Simulation summary

1. Mg7CoGe6O21 (P1), far pair: SevenNet-0 (machine-learned potential) E(pair) − E(isolated defects) 0.612 eV
2. K4Y2Sb2Se7I (Cm), close pair: r2SCAN (remark: doubtful) E(pair) − E(isolated defects) -0.425 eV
3. SrHf14Si9 (P1), far pair: SCAN+rVV10 (remark: doubtful: it includes the strain energy of another functional's geometry) E(pair) − E(isolated defects) 1.115 eV
4. WV2O5N (Cm), middle pair: HSEsol (remark: doubtful: it includes the strain energy of another functional's geometry) E(pair) − E(isolated defects) -0.459 eV
5. In2Al5GeSb6 (P1), far pair: PET-OMat-S+D3(BJ) (machine-learned potential) (remark: doubtful: the cells may differ in a second way, such as a distortion that only some of them made, so their differences needn't come from the stated change) E(pair) − E(isolated defects) 0.254 eV
6. SnBGe10 (P1), close pair: PET-OMAD-S (machine-learned potential) E(pair) − E(isolated defects) 0.083 eV
7. Y3Sc2AlPN5 (P1), close pair: MS0 (remark: doubtful: it includes the strain energy of another functional's geometry) E(pair) − E(isolated defects) -0.509 eV
8. Hf11WO3 (P-1), middle pair: PBEsol (remark: doubtful: the cells may differ in a second way, such as a distortion that only some of them made, so their differences needn't come from the stated change) E(pair) − E(isolated defects) -0.180 eV
9. BaAl4SeS6 (P1), far pair: r2SCAN-L (remark: doubtful: it includes the strain energy of another functional's geometry) E(pair) − E(isolated defects) -0.019 eV
10. ordered ZnS0.2Te0.1Se0.7 (P1), far pair: LDA (remark: doubtful: it includes the strain energy of another functional's geometry) E(pair) − E(isolated defects) -0.035 eV
11. Y9ZrIn6 (P-1), close pair: HSE06 (remark: doubtful: it includes the strain energy of another functional's geometry) E(pair) − E(isolated defects) -0.571 eV
12. Bi2Fe4SO8 (Pm), close pair: PBEsol (remark: not the ground state) E(pair) − E(isolated defects) -0.968 eV